DFT results

[PBEsol+DMFT] Fe9Y2La (#166): long-time d-shell moment in the paramagnet (maximum over sites) = 1.583 μB, max. instantaneous d moment = 2.261 μB, quasi-particle mass in units of the bare band mass = 2.993
[PBEsol+DMFT] trimanganese silicide (#223), same cell size and shape as Mo3Si: long-time d-shell moment in the paramagnet (maximum over sites) = 3.133 μB, max. instantaneous d moment = 3.403 μB
[PBEsol+DMFT] Co4Ir (#87): long-time d-shell moment in the paramagnet (maximum over sites) = 0.491 μB, max. instantaneous d moment = 1.559 μB, quasi-particle mass in units of the bare band mass = 1.781
[PBEsol+DMFT] Sn4CuCo2Ni (#12), same cell size and shape as NiAu2CuSn4: long-time d-shell moment in the paramagnet (maximum over sites) = 0.359 μB, max. instantaneous d moment = 1.454 μB, quasi-particle mass in units of the bare band mass = 1.472